Relaxed structures from a DFT study of interstitial He at the C core of the basal 90° Shockley partial in SiC (P63mc)

They can include metastable forms and reference structures, such as a clean host or a free molecule. Learned potentials proposed many of the starting structures, and made any amorphous part.

The defect in the dipole's cell (C448HeSi448, charge -2), relaxed in r2SCAN:
897
Lattice="19.5527 -20.1928 -1.5565 17.7566 20.1928 1.5522 0 0 12.3107" pbc="T T T"
Si 8.966 -2.389 -0.162
C 8.889 -5.499 -0.055
C 17.572 -17.965 -0.021
Si 19.365 -17.342 -0.017
C 19.452 -15.448 -0.017
Si 15.94 -14.797 -0.015
Si 21.242 -14.827 -0.018
C 15.973 -12.905 -0.014
C 21.285 -12.92 -0.016
Si 14.209 -12.277 -0.013
Si 19.515 -12.289 -0.015
Si 24.854 -12.313 -0.02
C 14.207 -10.403 -0.012
C 19.522 -10.395 -0.012
C 24.866 -10.399 -0.015
Si 12.432 -9.793 -0.013
Si 17.744 -9.766 -0.011
Si 23.085 -9.757 -0.013
Si 28.432 -9.764 -0.015
C 12.415 -7.921 -0.017
C 17.722 -7.873 -0.009
C 23.077 -7.845 -0.01
C 28.442 -7.834 -0.009
Si 8.883 -7.347 -0.031
Si 14.173 -7.283 -0.01
Si 19.491 -7.241 -0.008
Si 24.859 -7.199 -0.009
Si 30.234 -7.208 -0.018
C 14.135 -5.407 -0.005
C 19.439 -5.351 -0.006
C 24.83 -5.287 -0.003
C 30.259 -5.292 -0.022
Si 10.645 -4.886 -0.01
Si 5.406 -4.801 -0.026
Si 15.878 -4.748 -0.003
Si 21.204 -4.706 -0.008
Si 32.079 -4.69 -0.015
Si 26.62 -4.619 0.029
C 10.654 -3.057 0.006
C 5.477 -2.93 -0.033
C 15.781 -2.857 0.005
C 21.091 -2.811 -0.009
C 32.158 -2.786 -0.021
Si 13.994 -2.252 0.01
Si 3.775 -2.228 -0.013
Si 19.272 -2.197 -0.003
Si 24.646 -2.115 0.013
Si 30.371 -2.108 -0.032
C 13.797 -0.365 0.03
C 3.946 -0.336 -0.006
C 19.063 -0.312 0.001
C 35.997 -0.305 -0.015
Si 5.795 0.253 0.045
C 26.565 -2.687 0.089
Si 11.992 0.225 0.083
Si 27.168 0.536 0.369
Si 9.351 0.149 1.251
C 8.073 -3.003 1.389
Si 25.081 0.533 1.404
C 8.954 2.072 1.431
C 20.223 -17.979 1.523
Si 22.033 -17.366 1.523
C 22.116 -15.465 1.522
C 16.805 -15.432 1.522
Si 23.919 -14.854 1.518
Si 18.583 -14.811 1.52
C 13.328 -12.883 1.527
C 18.626 -12.912 1.524
C 23.955 -12.938 1.52
Si 16.859 -12.283 1.524
Si 22.18 -12.297 1.523
C 11.551 -10.412 1.527
C 16.862 -10.398 1.526
C 22.192 -10.393 1.525
C 27.54 -10.411 1.523
Si 9.774 -9.807 1.524
Si 15.086 -9.778 1.528
Si 20.41 -9.762 1.527
Si 25.761 -9.757 1.525
C 9.767 -7.944 1.513
C 15.065 -7.894 1.528
C 20.393 -7.861 1.53
C 25.762 -7.833 1.529
Si 11.533 -7.33 1.527
Si 16.826 -7.257 1.531
Si 22.169 -7.226 1.529
Si 27.549 -7.19 1.534
C 11.517 -5.475 1.531
C 6.258 -5.45 1.511
C 16.776 -5.372 1.535
C 22.121 -5.331 1.532
C 27.556 -5.27 1.546
Si 8.028 -4.855 1.466
Si 13.246 -4.788 1.534
Si 18.53 -4.726 1.534
Si 23.894 -4.676 1.534
Si 29.383 -4.658 1.531
C 2.884 -2.865 1.53
C 13.18 -2.9 1.548
C 18.419 -2.833 1.537
C 23.778 -2.782 1.536
C 29.451 -2.761 1.53
Si 6.369 -2.289 1.497
Si 11.405 -2.31 1.544
Si 16.616 -2.217 1.546
Si 21.943 -2.174 1.534
Si 33.113 -2.174 1.522
C 6.471 -0.477 1.543
C 1.323 -0.315 1.539
C 21.696 -0.292 1.532
C 33.353 -0.284 1.495
Si 3.135 0.299 1.545
Si 19.898 0.329 1.544
Si 35.152 0.337 1.515
Si 29.924 0.396 1.522
C 3.343 2.193 1.537
C 19.728 2.222 1.545
Si 10.757 2.745 1.526
Si 5.173 2.79 1.529
Si 16.16 2.822 1.549
Si 21.471 2.866 1.541
Si 31.855 2.892 1.537
C 5.244 4.699 1.532
C 10.688 4.654 1.538
C 16.074 4.715 1.545
C 21.399 4.751 1.546
C 31.921 4.779 1.54
Si 7.054 5.299 1.514
Si 12.47 5.312 1.545
Si 17.842 5.357 1.544
Si 28.428 5.455 1.546
C 7.078 7.227 1.53
C 12.445 7.225 1.544
C 17.802 7.252 1.544
C 23.121 7.284 1.547
C 28.428 7.321 1.542
Si 10.654 7.85 1.54
Si 16.016 7.872 1.544
Si 21.345 7.89 1.544
Si 26.654 7.915 1.548
C 10.658 9.77 1.543
C 16.009 9.766 1.543
C 21.33 9.767 1.542
C 26.645 9.776 1.539
Si 14.23 10.402 1.543
Si 19.56 10.399 1.542
Si 24.869 10.386 1.54
C 14.251 12.308 1.545
C 19.572 12.288 1.541
C 24.867 12.252 1.534
Si 16.04 12.931 1.543
Si 21.348 12.904 1.538
C 16.093 14.823 1.544
C 21.386 14.781 1.536
Si 17.89 15.452 1.543
C 17.997 17.346 1.545
Si 16.25 17.995 1.544
Si 27.658 -2.092 1.605
C 11.188 -0.419 1.595
C 16.403 -0.331 1.562
Si 14.582 0.285 1.585
C 14.395 2.18 1.556
C 30.08 2.288 1.554
C 24.91 2.385 1.551
Si 26.662 2.99 1.601
C 26.665 4.846 1.572
Si 23.15 5.405 1.551
C 28.153 -0.241 1.735
C 8.626 -0.604 2.744
Si 8.884 -7.335 3.047
C 8.884 -5.479 3.026
Si 8.856 -2.381 2.954
Si 24.686 -2.119 3.044
C 30.814 -0.252 3.011
C 24.411 -0.237 3.002
Si 32.557 0.361 3.045
Si 7.929 2.705 2.993
C 7.955 4.639 3.035
C 17.567 -17.964 3.058
Si 19.359 -17.342 3.058
C 19.449 -15.446 3.06
Si 15.949 -14.785 3.062
Si 21.239 -14.823 3.059
C 15.979 -12.898 3.064
C 21.284 -12.918 3.061
Si 14.211 -12.279 3.067
Si 19.513 -12.288 3.063
Si 24.855 -12.314 3.057
C 14.209 -10.406 3.067
C 19.521 -10.394 3.066
C 24.867 -10.399 3.063
Si 12.434 -9.797 3.066
Si 17.743 -9.767 3.067
Si 23.085 -9.757 3.065
Si 28.432 -9.762 3.064
C 12.421 -7.931 3.063
C 17.721 -7.874 3.069
C 23.077 -7.845 3.068
C 28.442 -7.833 3.073
Si 14.175 -7.284 3.067
Si 19.49 -7.242 3.069
Si 24.859 -7.2 3.068
Si 30.234 -7.208 3.074
C 14.138 -5.408 3.07
C 19.438 -5.352 3.073
C 24.832 -5.29 3.069
C 30.261 -5.292 3.082
Si 5.417 -4.798 3.057
Si 10.635 -4.847 3.058
Si 15.878 -4.748 3.075
Si 21.202 -4.708 3.071
Si 32.085 -4.699 3.07
Si 26.622 -4.622 3.075
C 10.615 -2.982 3.073
C 5.506 -2.924 3.059
C 15.781 -2.856 3.084
C 21.085 -2.816 3.072
C 32.177 -2.805 3.073
C 26.572 -2.69 3.078
Si 13.99 -2.254 3.093
Si 3.792 -2.232 3.067
Si 19.268 -2.199 3.077
Si 30.409 -2.113 3.067
C 13.732 -0.373 3.148
C 3.959 -0.341 3.097
C 19.052 -0.314 3.076
C 35.988 -0.302 3.067
Si 5.791 0.231 3.063
Si 0.492 0.323 3.083
Si 17.253 0.312 3.091
Si 22.557 0.36 3.051
C 6.063 2.135 3.055
C 11.718 2.142 3.107
C 17.076 2.206 3.087
C 22.355 2.247 3.082
C 32.705 2.254 3.071
C 27.523 2.375 3.146
Si 13.476 2.797 3.099
Si 18.829 2.844 3.082
Si 24.072 2.93 3.101
Si 34.482 2.871 3.07
Si 29.275 2.995 3.089
C 13.39 4.694 3.086
C 18.745 4.732 3.083
C 24.032 4.802 3.1
C 29.3 4.849 3.081
Si 9.757 5.272 3.071
Si 15.164 5.342 3.085
Si 20.504 5.375 3.083
Si 25.785 5.444 3.106
Si 31.072 5.434 3.079
C 9.76 7.206 3.079
C 15.128 7.244 3.083
C 20.466 7.264 3.083
C 25.772 7.31 3.091
Si 7.978 7.859 3.072
Si 13.335 7.86 3.083
Si 18.686 7.881 3.082
Si 23.997 7.905 3.086
Si 29.313 7.917 3.082
C 13.333 9.767 3.083
C 18.674 9.767 3.081
C 23.985 9.771 3.079
Si 11.553 10.417 3.082
Si 16.9 10.401 3.082
Si 22.214 10.395 3.08
C 11.569 12.341 3.084
C 16.919 12.298 3.082
C 22.219 12.274 3.077
Si 18.701 12.922 3.08
Si 23.993 12.878 3.072
Si 13.366 12.95 3.082
C 13.41 14.849 3.082
C 18.753 14.81 3.081
Si 20.54 15.437 3.078
Si 15.22 15.467 3.082
C 15.322 17.363 3.082
Si 18.907 17.984 3.085
Si 11.878 0.211 3.19
He 9.983 0.977 3.172
Si 27.875 0.562 3.441
Si 8.351 0.18 4.379
C 8.07 -3.019 4.527
Si 29.964 0.537 4.468
C 8.779 2.092 4.549
C 20.22 -17.975 4.596
Si 22.03 -17.357 4.598
C 22.115 -15.46 4.596
C 16.802 -15.434 4.6
Si 23.916 -14.851 4.591
Si 18.582 -14.809 4.601
C 13.325 -12.891 4.606
C 18.625 -12.911 4.602
C 23.954 -12.936 4.595
Si 16.859 -12.282 4.604
Si 22.179 -12.296 4.599
C 11.552 -10.413 4.605
C 16.861 -10.397 4.606
C 22.191 -10.393 4.603
C 27.539 -10.41 4.6
Si 9.775 -9.809 4.599
Si 15.086 -9.775 4.606
Si 20.41 -9.761 4.605
Si 25.76 -9.754 4.602
C 9.768 -7.947 4.586
C 15.064 -7.892 4.607
C 20.394 -7.859 4.607
C 25.761 -7.83 4.607
Si 11.532 -7.329 4.596
Si 16.825 -7.256 4.609
Si 22.171 -7.223 4.607
Si 27.545 -7.181 4.612
C 6.259 -5.459 4.593
C 11.516 -5.471 4.595
C 16.776 -5.372 4.613
C 22.127 -5.325 4.609
C 27.535 -5.247 4.624
Si 8.027 -4.869 4.568
Si 13.252 -4.799 4.611
Si 18.529 -4.726 4.613
Si 23.905 -4.669 4.607
Si 29.339 -4.609 4.607
C 2.889 -2.863 4.608
C 13.193 -2.919 4.625
C 18.418 -2.834 4.617
C 23.812 -2.766 4.599
C 29.335 -2.636 4.602
Si 11.42 -2.371 4.641
Si 6.388 -2.292 4.593
Si 16.618 -2.217 4.623
Si 21.954 -2.172 4.604
Si 33.122 -2.174 4.603
C 1.346 -0.316 4.63
C 16.417 -0.331 4.631
C 21.696 -0.293 4.582
C 33.351 -0.283 4.601
Si 3.172 0.3 4.644
Si 19.896 0.328 4.605
Si 35.15 0.339 4.61
Si 25.118 0.388 4.601
C 3.358 2.192 4.623
C 14.412 2.183 4.635
C 19.723 2.221 4.62
C 24.956 2.286 4.632
C 30.138 2.388 4.617
Si 10.7 2.702 4.626
Si 5.198 2.775 4.614
Si 16.169 2.826 4.629
Si 21.465 2.866 4.619
Si 31.889 2.936 4.613
C 10.662 4.63 4.621
C 5.253 4.687 4.612
C 16.078 4.717 4.624
C 21.396 4.752 4.622
C 26.664 4.833 4.648
C 31.939 4.808 4.615
Si 7.062 5.29 4.592
Si 12.458 5.3 4.622
Si 17.845 5.358 4.622
Si 23.143 5.417 4.627
Si 28.428 5.446 4.63
C 7.081 7.222 4.607
C 12.439 7.219 4.621
C 17.803 7.254 4.622
C 23.117 7.291 4.624
C 28.428 7.315 4.623
Si 10.653 7.852 4.617
Si 16.017 7.873 4.622
Si 21.342 7.893 4.622
Si 26.654 7.914 4.626
C 10.658 9.771 4.62
C 16.009 9.767 4.621
C 21.329 9.769 4.619
C 26.645 9.774 4.617
Si 14.23 10.405 4.621
Si 19.56 10.401 4.62
Si 24.871 10.388 4.616
C 14.251 12.311 4.621
C 19.573 12.29 4.619
C 24.869 12.256 4.61
Si 16.041 12.932 4.621
Si 21.35 12.907 4.616
C 16.094 14.824 4.621
C 21.393 14.786 4.615
Si 17.891 15.454 4.62
C 17.997 17.35 4.624
Si 16.248 17.997 4.622
Si 27.382 -2.065 4.671
C 6.581 -0.401 4.662
Si 14.609 0.288 4.652
Si 26.668 2.972 4.673
C 26.892 -0.234 4.797
C 11.045 -0.542 4.865
C 9.489 -0.552 5.609
Si 8.98 -2.388 6
C 17.569 -17.964 6.132
Si 19.36 -17.339 6.135
C 19.45 -15.445 6.137
Si 15.94 -14.796 6.14
Si 21.239 -14.823 6.135
C 15.973 -12.905 6.142
C 21.284 -12.918 6.138
Si 14.209 -12.277 6.143
Si 19.514 -12.288 6.14
Si 24.853 -12.31 6.135
C 14.207 -10.403 6.144
C 19.521 -10.394 6.143
C 24.866 -10.397 6.14
Si 12.432 -9.793 6.144
Si 17.744 -9.766 6.144
Si 23.084 -9.755 6.142
Si 28.432 -9.763 6.141
C 12.415 -7.922 6.143
C 17.722 -7.873 6.147
C 23.077 -7.844 6.146
C 28.442 -7.834 6.146
Si 8.886 -7.355 6.124
Si 14.173 -7.284 6.148
Si 19.491 -7.241 6.147
Si 24.858 -7.199 6.146
Si 30.234 -7.208 6.138
C 8.894 -5.511 6.102
C 30.259 -5.292 6.133
Si 10.648 -4.891 6.145
Si 5.411 -4.806 6.129
Si 21.204 -4.706 6.148
Si 32.079 -4.691 6.14
C 5.492 -2.922 6.127
C 21.091 -2.811 6.146
C 32.157 -2.786 6.134
Si 30.37 -2.109 6.123
C 24.234 -0.262 6.104
C 35.999 -0.304 6.14
C 30.633 -0.218 6.075
Si 22.492 0.351 6.131
Si 32.489 0.372 6.12
C 32.692 2.255 6.149
Si 7.944 2.726 6.109
Si 34.474 2.866 6.149
C 7.955 4.651 6.137
Si 7.977 7.861 6.149
Si 23.993 12.872 6.15
C 14.135 -5.407 6.154
C 19.439 -5.35 6.15
C 24.83 -5.287 6.152
Si 15.878 -4.748 6.154
Si 26.62 -4.619 6.184
C 10.661 -3.063 6.164
C 15.782 -2.857 6.163
C 26.565 -2.687 6.244
Si 13.995 -2.253 6.169
Si 3.789 -2.234 6.152
Si 19.271 -2.197 6.154
Si 24.646 -2.115 6.168
C 13.796 -0.364 6.194
C 4.04 -0.343 6.209
C 19.063 -0.312 6.157
Si 11.996 0.225 6.249
Si 0.486 0.325 6.152
Si 17.249 0.311 6.173
C 6.089 2.142 6.178
C 11.698 2.123 6.165
C 17.075 2.205 6.17
C 22.346 2.247 6.153
C 27.513 2.353 6.225
Si 13.471 2.793 6.164
Si 18.829 2.842 6.163
Si 24.066 2.934 6.154
Si 29.269 2.946 6.173
C 13.387 4.689 6.162
C 18.745 4.73 6.162
C 24.03 4.803 6.159
C 29.293 4.819 6.166
Si 9.757 5.284 6.154
Si 15.163 5.339 6.16
Si 20.504 5.374 6.162
Si 25.785 5.442 6.18
Si 31.065 5.421 6.157
C 9.76 7.212 6.157
C 15.127 7.241 6.16
C 20.466 7.263 6.161
C 25.771 7.31 6.167
Si 13.336 7.86 6.159
Si 18.686 7.88 6.161
Si 23.997 7.905 6.163
Si 29.314 7.918 6.159
C 13.335 9.765 6.159
C 18.674 9.767 6.159
C 23.985 9.771 6.156
Si 11.555 10.413 6.159
Si 16.9 10.401 6.16
Si 22.214 10.394 6.157
C 11.574 12.33 6.162
C 16.919 12.298 6.159
C 22.219 12.272 6.154
Si 13.368 12.948 6.162
Si 18.702 12.922 6.158
C 13.415 14.846 6.164
C 18.753 14.81 6.158
Si 20.541 15.437 6.155
Si 15.223 15.467 6.161
C 15.328 17.363 6.162
Si 18.911 17.984 6.164
Si 5.92 0.243 6.252
Si 27.168 0.536 6.524
Si 9.416 0.202 7.4
C 8.071 -3.034 7.536
Si 8.03 -4.879 7.62
C 33.349 -0.284 7.648
Si 25.081 0.533 7.559
C 8.967 2.098 7.59
C 20.216 -17.977 7.673
Si 22.024 -17.358 7.674
C 22.112 -15.46 7.674
C 16.804 -15.432 7.677
Si 18.583 -14.81 7.676
Si 23.914 -14.847 7.67
C 13.328 -12.884 7.682
C 18.626 -12.911 7.679
C 23.953 -12.934 7.674
Si 16.859 -12.283 7.68
Si 22.179 -12.295 7.677
C 11.551 -10.413 7.683
C 16.861 -10.398 7.682
C 22.191 -10.392 7.681
C 27.54 -10.41 7.679
Si 9.775 -9.808 7.681
Si 15.086 -9.777 7.683
Si 20.409 -9.761 7.682
Si 25.76 -9.756 7.68
C 9.767 -7.946 7.671
C 15.065 -7.894 7.685
C 20.392 -7.861 7.685
C 25.762 -7.833 7.684
Si 11.532 -7.326 7.686
Si 16.826 -7.256 7.687
Si 22.168 -7.226 7.685
Si 27.549 -7.19 7.689
C 6.256 -5.457 7.668
C 11.513 -5.467 7.694
C 16.776 -5.371 7.691
C 22.121 -5.331 7.687
C 27.556 -5.27 7.701
Si 13.245 -4.787 7.692
Si 18.53 -4.726 7.69
Si 23.895 -4.676 7.689
Si 29.383 -4.658 7.686
C 2.881 -2.87 7.682
C 13.174 -2.897 7.708
C 18.419 -2.833 7.694
C 23.779 -2.782 7.692
C 29.45 -2.761 7.686
Si 6.371 -2.356 7.674
Si 11.4 -2.311 7.699
Si 16.616 -2.216 7.703
Si 21.943 -2.174 7.69
Si 33.111 -2.174 7.676
C 1.326 -0.315 7.69
C 16.401 -0.33 7.721
C 21.697 -0.292 7.688
Si 3.136 0.305 7.701
Si 14.577 0.285 7.749
Si 19.899 0.329 7.699
Si 35.146 0.338 7.666
Si 29.923 0.396 7.677
C 3.34 2.198 7.692
C 14.389 2.179 7.716
C 19.728 2.222 7.701
C 30.08 2.288 7.71
C 24.91 2.385 7.706
Si 5.171 2.796 7.688
Si 10.751 2.755 7.688
Si 16.157 2.822 7.708
Si 21.471 2.866 7.697
Si 31.855 2.892 7.692
C 5.244 4.701 7.686
C 10.689 4.661 7.695
C 16.072 4.714 7.702
C 21.399 4.751 7.701
C 26.666 4.846 7.728
C 31.921 4.779 7.695
Si 7.052 5.308 7.67
Si 12.47 5.314 7.7
Si 17.841 5.356 7.7
Si 23.15 5.405 7.706
Si 28.428 5.455 7.701
C 7.077 7.232 7.686
C 12.445 7.227 7.699
C 17.801 7.252 7.699
C 23.121 7.284 7.702
C 28.428 7.321 7.698
Si 10.654 7.852 7.697
Si 16.015 7.87 7.7
Si 21.345 7.889 7.699
Si 26.654 7.915 7.703
C 10.658 9.771 7.698
C 16.008 9.765 7.699
C 21.331 9.766 7.696
C 26.646 9.775 7.695
Si 14.23 10.402 7.699
Si 19.56 10.399 7.697
Si 24.869 10.385 7.695
C 14.251 12.307 7.7
C 19.573 12.288 7.696
C 24.867 12.25 7.689
Si 16.04 12.931 7.699
Si 21.349 12.903 7.693
C 16.094 14.823 7.699
C 21.39 14.783 7.692
Si 17.89 15.452 7.697
C 17.998 17.345 7.699
Si 16.25 17.996 7.699
Si 27.658 -2.092 7.761
C 11.174 -0.421 7.781
Si 26.663 2.99 7.756
C 6.743 -0.522 7.893
C 28.152 -0.241 7.89
C 8.274 -0.53 8.648
Si 8.802 -2.358 9.078
Si 7.935 2.713 9.139
C 17.567 -17.965 9.213
Si 19.358 -17.342 9.213
C 19.449 -15.447 9.216
Si 15.95 -14.786 9.217
Si 21.239 -14.822 9.215
C 15.979 -12.898 9.22
C 21.284 -12.918 9.216
Si 14.211 -12.279 9.222
Si 19.513 -12.289 9.219
Si 24.855 -12.314 9.213
C 14.209 -10.406 9.223
C 19.521 -10.394 9.221
C 24.867 -10.399 9.218
Si 12.434 -9.796 9.222
Si 17.743 -9.767 9.222
Si 23.085 -9.757 9.22
Si 28.432 -9.763 9.22
C 12.421 -7.929 9.219
C 17.722 -7.874 9.225
C 23.077 -7.845 9.223
C 28.442 -7.834 9.228
Si 8.884 -7.339 9.205
Si 14.175 -7.284 9.223
Si 19.49 -7.242 9.225
Si 24.859 -7.2 9.224
Si 30.234 -7.208 9.23
C 8.879 -5.481 9.183
C 14.137 -5.407 9.226
C 19.438 -5.352 9.228
C 24.833 -5.29 9.225
C 30.261 -5.293 9.237
Si 5.407 -4.814 9.216
Si 10.618 -4.831 9.213
Si 15.877 -4.746 9.231
Si 21.202 -4.708 9.227
Si 32.085 -4.699 9.226
Si 26.622 -4.622 9.23
C 5.488 -2.94 9.217
C 10.574 -2.939 9.225
C 15.776 -2.853 9.24
C 21.085 -2.815 9.228
C 32.177 -2.805 9.228
C 26.572 -2.69 9.233
Si 3.776 -2.245 9.221
Si 19.269 -2.198 9.233
Si 24.686 -2.119 9.2
Si 30.409 -2.113 9.222
C 3.949 -0.348 9.238
C 19.053 -0.314 9.231
C 30.814 -0.252 9.166
C 35.977 -0.302 9.215
C 24.411 -0.237 9.157
Si 0.475 0.325 9.227
Si 17.254 0.312 9.246
Si 22.558 0.36 9.207
Si 32.556 0.361 9.2
C 6.056 2.135 9.21
C 17.076 2.206 9.243
C 22.355 2.247 9.238
C 32.705 2.254 9.226
Si 18.828 2.844 9.237
Si 34.481 2.871 9.225
Si 29.275 2.995 9.244
C 7.951 4.641 9.188
C 13.379 4.681 9.242
C 18.745 4.732 9.238
C 29.3 4.849 9.236
Si 9.755 5.275 9.228
Si 15.158 5.334 9.242
Si 20.504 5.375 9.239
Si 31.072 5.434 9.235
C 9.758 7.207 9.234
C 15.124 7.239 9.239
C 20.466 7.264 9.238
C 25.772 7.31 9.246
Si 7.977 7.86 9.228
Si 13.333 7.858 9.24
Si 18.686 7.88 9.237
Si 23.997 7.905 9.241
Si 29.313 7.917 9.237
C 13.333 9.766 9.239
C 18.674 9.766 9.236
C 23.985 9.77 9.235
Si 11.553 10.417 9.238
Si 16.9 10.4 9.237
Si 22.213 10.393 9.235
C 11.568 12.34 9.24
C 16.919 12.297 9.237
C 22.218 12.271 9.232
Si 13.366 12.95 9.237
Si 18.7 12.92 9.235
Si 23.992 12.871 9.227
C 13.409 14.848 9.237
C 18.751 14.807 9.235
Si 20.538 15.431 9.232
Si 15.219 15.466 9.237
C 15.32 17.363 9.235
Si 18.904 17.982 9.237
Si 13.983 -2.247 9.252
C 13.712 -0.365 9.308
Si 5.748 0.241 9.271
C 11.665 2.12 9.258
C 27.523 2.375 9.302
Si 13.454 2.78 9.255
Si 24.072 2.93 9.256
C 24.032 4.802 9.256
Si 25.785 5.443 9.262
Si 11.827 0.218 9.369
Si 27.875 0.562 9.597
Si 8.308 0.203 10.477
Si 29.964 0.537 10.624
Si 23.915 -14.851 10.748
C 9.767 -7.945 10.744
Si 11.53 -7.322 10.749
C 6.255 -5.463 10.749
C 11.51 -5.46 10.745
Si 8.017 -4.863 10.718
C 8.048 -3.005 10.665
C 21.697 -0.293 10.737
C 8.785 2.073 10.673
Si 7.058 5.287 10.748
C 20.22 -17.978 10.751
Si 22.029 -17.36 10.753
C 22.115 -15.462 10.751
C 16.803 -15.435 10.757
Si 18.584 -14.811 10.757
C 13.325 -12.891 10.761
C 18.625 -12.912 10.758
C 23.954 -12.937 10.751
Si 16.86 -12.283 10.76
Si 22.179 -12.296 10.755
C 11.551 -10.413 10.76
C 16.861 -10.397 10.761
C 22.191 -10.393 10.759
C 27.539 -10.412 10.756
Si 9.775 -9.808 10.756
Si 15.086 -9.776 10.761
Si 20.41 -9.761 10.76
Si 25.761 -9.756 10.758
C 15.065 -7.892 10.762
C 20.394 -7.859 10.763
C 25.761 -7.831 10.763
Si 16.826 -7.256 10.764
Si 22.171 -7.223 10.763
Si 27.545 -7.181 10.767
C 16.776 -5.371 10.768
C 22.127 -5.325 10.765
C 27.535 -5.248 10.779
Si 13.249 -4.797 10.765
Si 18.53 -4.726 10.768
Si 23.905 -4.669 10.762
Si 29.339 -4.609 10.763
C 2.875 -2.868 10.758
C 13.183 -2.917 10.777
C 18.418 -2.833 10.772
C 23.813 -2.766 10.755
C 29.335 -2.636 10.758
Si 11.41 -2.363 10.797
Si 6.36 -2.294 10.759
Si 16.618 -2.216 10.778
Si 21.954 -2.172 10.76
Si 33.122 -2.174 10.759
Si 27.382 -2.066 10.827
C 6.547 -0.399 10.808
C 1.313 -0.316 10.764
C 16.417 -0.33 10.784
C 33.35 -0.283 10.756
Si 3.118 0.304 10.776
Si 14.606 0.287 10.804
Si 19.897 0.328 10.76
Si 35.148 0.338 10.764
Si 25.118 0.388 10.756
C 3.344 2.196 10.766
C 14.404 2.181 10.786
C 19.724 2.221 10.774
C 24.956 2.285 10.788
C 30.138 2.388 10.773
Si 10.676 2.676 10.768
Si 5.182 2.791 10.766
Si 16.165 2.825 10.782
Si 21.465 2.866 10.774
Si 31.89 2.935 10.769
Si 26.669 2.972 10.829
C 10.652 4.616 10.773
C 5.247 4.696 10.761
C 16.076 4.715 10.779
C 21.396 4.752 10.777
C 26.664 4.833 10.803
C 31.939 4.807 10.771
Si 12.45 5.291 10.778
Si 17.843 5.357 10.777
Si 23.144 5.417 10.782
Si 28.428 5.445 10.785
C 7.08 7.22 10.763
C 12.436 7.213 10.776
C 17.802 7.253 10.777
C 23.117 7.291 10.779
C 28.428 7.314 10.778
Si 10.651 7.85 10.774
Si 16.015 7.87 10.777
Si 21.342 7.892 10.777
Si 26.654 7.914 10.782
C 10.658 9.77 10.775
C 16.008 9.765 10.776
C 21.329 9.768 10.774
C 26.645 9.773 10.773
Si 14.23 10.404 10.776
Si 19.559 10.399 10.775
Si 24.87 10.386 10.772
C 14.251 12.31 10.776
C 19.571 12.287 10.774
C 24.868 12.254 10.766
Si 16.04 12.931 10.775
Si 21.347 12.901 10.772
C 16.092 14.823 10.775
C 21.386 14.778 10.77
Si 17.888 15.452 10.774
C 17.992 17.348 10.774
Si 16.243 17.996 10.774
C 11.019 -0.535 11.007
C 26.892 -0.234 10.953
C 9.461 -0.568 11.694
C 30.635 -0.218 12.232
C 24.234 -0.262 12.26
Si 0.483 0.323 12.307
Si 17.25 0.311 12.326
Si 22.492 0.351 12.286
Si 32.491 0.372 12.277
C 11.694 2.12 12.305
C 6.06 2.15 12.308
C 17.075 2.205 12.322
C 22.346 2.247 12.309
C 32.693 2.255 12.306
Si 7.93 2.697 12.26
Si 13.467 2.792 12.316
Si 18.829 2.842 12.317
Si 24.066 2.934 12.31
Si 29.269 2.946 12.328
Si 34.476 2.865 12.305
C 7.952 4.634 12.288
C 13.385 4.688 12.316
C 18.745 4.73 12.316
C 24.03 4.803 12.314
C 29.293 4.819 12.322
Si 9.753 5.273 12.308
Si 15.162 5.338 12.316
Si 20.504 5.374 12.317
Si 25.785 5.442 12.336
Si 31.065 5.421 12.312
C 9.758 7.206 12.311
C 15.126 7.241 12.315
C 20.466 7.263 12.316
C 25.771 7.309 12.323
Si 7.977 7.858 12.305
Si 13.334 7.857 12.314
Si 18.686 7.88 12.315
Si 23.997 7.905 12.318
Si 29.313 7.918 12.315
C 13.334 9.763 12.314
C 18.674 9.766 12.314
C 23.985 9.77 12.312
Si 11.555 10.412 12.315
Si 16.9 10.4 12.315
Si 22.213 10.393 12.313
C 11.574 12.329 12.317
C 16.918 12.297 12.314
C 22.217 12.27 12.31
Si 13.368 12.947 12.317
Si 18.699 12.921 12.313
Si 23.992 12.869 12.306
C 13.415 14.846 12.319
C 18.749 14.808 12.312
Si 20.535 15.433 12.31
Si 15.222 15.466 12.316
C 15.328 17.363 12.317
Si 18.9 17.983 12.314
C 27.513 2.353 12.38
